Simulation summary

Sc8GaC4 (space group I4/m) by DFT (r2SCAN) -> magnetisation μ_0M 0.095 T, spin polarization P at the Fermi energy 58 %